Simulation summary

According to rVV10, Pb2NiF6 in P-3 has a min. optical phonon freq. at Γ (imag. as negative) of 49.96 cm-1.

At the DFT-PBEsol level, CsMgAgTe2 in Cmme shows a min. optical phonon freq. at Γ (imag. as negative) of -36.16 cm-1, an average ε_∞ of 5.773 and a mean long-wavelength refractive index of 2.403.

According to DFT-PBEsol, Heusler InCu₂Y has a min. optical phonon freq. at Γ (imag. as negative) of 107.7 cm-1.

At the DFT (r2SCAN) level, Ni₂RuFeY₄ in I4/mmm, #139 (biaxial ε_∥ = -1.5%, (110) plane) shows a min. optical phonon freq. at Γ (imag. as negative) of 86.90 cm-1.

At the PET-OMAD-S (machine-learned potential) level, SnGe₂Si₂ in R3m, #160 shows a min. optical phonon freq. at Γ (imag. as negative) of 40.12 cm-1, an orientation-averaged phonon thermal conductivity at 300 K of 26.55 W/(m K), a lattice contribution to the thermal conductivity normal to the c axis at 300 K of 29.81 W/(m K), a c-axis component of the lattice thermal conductivity tensor at 300 K of 20.04 W/(m K) and a lattice thermal conductivity (κ_xx + κ_yy + κ_zz)/3 at 300 K with one isotope per element of 30.55 W/(m K).

At the BEEF-vdW level, Cu₂Ir in P3̄m1, #164 shows a min. optical phonon freq. at Γ (imag. as negative) of 84.00 cm-1.

At the DFT (r2SCAN) level, YMg₂Si₂ in P4/mmm, #123 (+1.6% (001) biaxial strain, out-of-plane dimension fixed) shows a min. optical phonon freq. at Γ (imag. as negative) of 134.7 cm-1.

At the PET-OMat-S (machine-learned potential) level, W₂VS₄ in C2/m, #12 shows a min. optical phonon freq. at Γ (imag. as negative) of 121.6 cm-1.

At the DFT-PBEsol level, orthorhombic tridymite (SiO₂) in C222₁, #20 (biaxial ε_∥ = +1%, (100) plane) shows a min. optical phonon freq. at Γ (imag. as negative) of 29.04 cm-1.

According to PET-MAD-S 1.6 (machine-learned potential), SnZrSi₂CGe₃ in Cm, #8 has a min. optical phonon freq. at Γ (imag. as negative) of 61.33 cm-1.

At the PET-OMAD-S (machine-learned potential) level, In2Al2NP3 in Pmm2 (-3% uniaxial strain along [010]) shows a min. optical phonon freq. at Γ (imag. as negative) of 61.30 cm-1.

According to DFT (LDA), PbCsCO₃F in P6̄m2, #187 has a min. optical phonon freq. at Γ (imag. as negative) of 63.11 cm-1.

At the hybrid DFT (HSE06) level, Ga₂FeSi in P6₃/mmc, #194 (in the FeAl₂Si lattice) shows a min. optical phonon freq. at Γ (imag. as negative) of 103.1 cm-1.

According to hybrid DFT (HSE06), SnPtPd₂ in P4/mmm, #123 has a min. optical phonon freq. at Γ (imag. as negative) of 94.91 cm-1.

At the DFT-PBEsol level, K₂FrF₃ in P3̄m1, #164 shows a min. optical phonon freq. at Γ (imag. as negative) of 50.56 cm-1, an average ε_∞ of 2.303, a mean long-wavelength refractive index of 1.518 and an optical anisotropy Δn (n_e − n_o) of -0.036.

At the DFT-PBEsol level, Mo3Cu2 in I4/mmm shows a min. optical phonon freq. at Γ (imag. as negative) of 125.6 cm-1.

According to DFT (r2SCAN), MgSeO₄ in Pmn2₁, #31 has a min. optical phonon freq. at Γ (imag. as negative) of 124.5 cm-1, an orientation-averaged phonon thermal conductivity at 300 K of 5.193 W/(m K) and a lattice thermal conductivity (κ_xx + κ_yy + κ_zz)/3 at 300 K with one isotope per element of 5.250 W/(m K).

According to hybrid DFT (HSE06), VIn₃O₄ in Imm2, #44 has a min. optical phonon freq. at Γ (imag. as negative) of 18.65 cm-1.

According to MACE-MPA-0 (machine-learned potential), GaTiSc₂C in P4/mmm, #123 has a min. optical phonon freq. at Γ (imag. as negative) of 115.3 cm-1.

According to HISS, Mo₃FeV₄ in Fmmm, #69 has a min. optical phonon freq. at Γ (imag. as negative) of 86.32 cm-1.

At the GFN1-xTB (tight binding) level, β-Cu2HgI4 in I-42m (+3% uniaxial strain along [001], other dimensions held) shows a min. optical phonon freq. at Γ (imag. as negative) of 53.74 cm-1.

At the DFT (r2SCAN) level, Au6As2O6SeS in R3 shows a min. optical phonon freq. at Γ (imag. as negative) of 26.08 cm-1.

At the DFT (r2SCAN) level, MoMg₃P₄ in Pmn2₁, #31 (uniaxially strained by +0.5% along [100]) shows a min. optical phonon freq. at Γ (imag. as negative) of 63.14 cm-1.

According to DFT-PBEsol, TaAg₃S₂Te₂ in C2, #5 (in the Ag₃BiS₂Te₂ lattice) has a min. optical phonon freq. at Γ (imag. as negative) of 32.26 cm-1.